Calculated properties

PtAuGa2 [P-3m1], Pd substituting for Au (PdAu), 1/9 substitution; r²SCAN; substitution energy E_sub -0.70 eV
Mg2ScZn (100) surface [I4/mmm], 9.0 Å thick layer; GGA-PBEsol; DOS within ~0.2 eV of E_F 0.655 states/eV per atom
BaScIrO6 [P312], neutral Ir self-interstitial (Ir_{i}), supercell size: 27 atoms; r²SCAN; DOS within ~0.4 eV of E_F 0.148 states/eV per atom; degree of spin polarisation around E_F -12.99 %; net spin magnetic moment per cell 9 Bohr magnetons; maximum local spin moment 1.374 Bohr magnetons
TaNb4Ru5 (101) surface [P4/m], 11.2 Å thick layer; HSE; theoretical bandgap 0.00 eV